{"compound": "delafossite CuCoO2", "system": "spin polarisation off", "method": "r²SCAN+U", "formation energy per atom [eV per atom]": -1.06}
{"compound": "ReTe2", "space_group": "P-1", "method": "vdW-DF-cx", "theoretical Eg [eV]": 0.26}
{"compound": "Ag2ZnSnTeS3", "space_group": "Cm", "system": "(20-1) slab", "method": "r²SCAN+rVV10", "remark": "may be polar", "γ_surf [J/m^2]": 0.54}
{"compound": "SnTaS2", "space_group": "P6_3/mmc", "method": "r²SCAN", "modulus of elasticity in shear [GPa]": 34, "Young's modulus E [GPa]": 88}
{"compound": "CaNbPd6", "space_group": "Fm-3m", "system": "spin-orbit: if heavy", "method": "phonons alone in r²SCAN, at 300 K", "ρph(300 K) from r2SCAN with any SOC correction [μΩ cm]": 6.61, "electron λ_mfp (300 K, r2SCAN, any SOC correction applied) [nm]": 41.0}
{"compound": "TiP", "space_group": "P6_3/mmc", "observed": "density = 4.08 g/cm³ (hexagonal, 298 K)", "method": "GGA-PBEsol", "crystal density [g/cm3]": 4.37, "energy above the lowest-energy combination of other phases [meV atom⁻¹]": -108, "density of states at the Fermi level [per eV per atom]": 0.36}
{"compound": "AgBeAuGeTe4", "space_group": "I-4", "method": "HSE06+D3", "theoretical Eg [eV]": 0.87}
{"compound": "TiSn2O6", "space_group": "P4_2/mnm", "method": "r²SCAN", "crystal density [g/cm3]": 6.09, "energy above the lowest-energy combination of other phases [meV atom⁻¹]": 33, "cohesive energy of the solid [eV per atom]": 5.43}
{"compound": "HfTaTe", "space_group": "P4/nmm", "method": "r²SCAN+rVV10", "volume [Å³/atom]": 22.9}
{"compound": "KLiMgSiS4", "space_group": "I-4", "method": "r²SCAN+rVV10", "magnetization M [μ_B/atom]": 0.00}
{"compound": "(SF3)(BF4)", "space_group": "P6_3mc", "system": "(11-23) slab", "method": "r²SCAN+D3", "γ_surf [J/m^2]": 0.16}
{"compound": "LiBTe2", "space_group": "I-42d", "method": "HSE", "static k value": 8.3}
{"compound": "Nb3TcSi8", "space_group": "C222", "method": "r²SCAN", "magnetization M [μ_B/atom]": 0.00}
{"compound": "GaAl3B4", "space_group": "R-3m", "method": "r²SCAN", "crystal density [g/cm3]": 3.84, "cohesive energy of the solid [eV per atom]": 4.78, "density of states at the Fermi level [per eV per atom]": 0.17}
{"compound": "BaMo3Te3", "space_group": "P6_3/m", "method": "r²SCAN+rVV10", "current spin polarisation (positive for majority spin) [%]": 0.00, "square root of the Fermi-surface average of v_F² [10⁵ m/s]": 3.40, "minimum plasma energy ħω_p over all directions [eV]": 0.79, "resistivity–MFP product [10⁻¹⁶ Ω m²]": 37.5, "ρλ along the best axis [10⁻¹⁶ Ω m²]": 15.9, "ρλ along the worst axis [10⁻¹⁶ Ω m²]": 116.8}
{"compound": "ZnSi5As2", "space_group": "P-4m2", "system": "temperature: 300", "method": "r²SCAN", "largest principal value of the r2SCAN BTE lattice thermal conductivity tensor at 300 K [W m-1 K-1]": 30.75, "Tr(κL)/3 of the isotopically pure material at 300 K (BTE, r2SCAN functional) [W m-1 K-1]": 26.41, "r2SCAN BTE 4ph share of heat-carrying phonon scattering at T = 300 K [%]": 7.3, "cutoff MFP giving half of the total lattice thermal conductivity at 300 K by the BTE with the r2SCAN meta-GGA [nm]": 171.5, "a-axis lattice thermal conductivity at 300 K (r2SCAN, phonon BTE) [W m-1 K-1]": 30.75, "phonon thermal conductivity along b at 300 K from r²SCAN Boltzmann transport calculations [W m-1 K-1]": 30.75}
{"compound": "MgHfO2", "space_group": "R3m", "method": "HSE06 with spin-orbit coupling where it matters, averaged at 300 K, over all directions", "avg. mh* at the HSE06 level [m₀]": 0.55}
{"compound": "Tl2HfSi3O9", "space_group": "P63/m", "method": "r²SCAN", "modulus of elasticity in shear [GPa]": 43, "Young's modulus E [GPa]": 108}
{"compound": "InPaO4", "space_group": "P4/mmm", "method": "HSE", "theoretical lowest direct bandgap [eV]": 3.99, "crystal density [g/cm3]": 9.25, "energy above the lowest-energy combination of other phases [meV atom⁻¹]": 69}
{"compound": "Li2SiN4S", "space_group": "I-4", "method": "r²SCAN", "magnetization M [μ_B/atom]": 0.00}
{"compound": "Bi2RuTe4", "space_group": "R-3m", "method": "r²SCAN, of the electrons alone, at long wavelengths", "optical anisotropy Δn": 2.170, "refractive index n": 6.008}
{"compound": "Y3O3N", "space_group": "R-3m", "system": "wavelength: 266, thickness: 1000, diameter: 30, bias: 2, gap: HSE06, bands: semilocal", "method": "AMSET (on r²SCAN's bands)", "electron mobility in the photodiode [cm²/Vs]": 73.9, "photodiode hole mobility μh [cm²/Vs]": 21.0}
{"compound": "Y3GeSi5", "space_group": "P-62m", "method": "r²SCAN, for the best-conducting or the mean polarisation", "lowest plasmon energy (best-conducting or mean polarization) [eV]": 15.83}
{"compound": "Ca7MgPd", "space_group": "F-43m", "method": "r²SCAN", "principal plasma energy ratio ħω_p,mid/ħω_p,max": 1, "solar absorptance of a flat surface [%]": 26, "visible light transmission (VLT) at 10 nm film thickness [%]": 59, "Q_LSP (−ε′/ε″) at 633 nm": 1.73, "R(633 nm) [%]": 75, "polarization contrast in reflectance at 633 nm [points]": 0}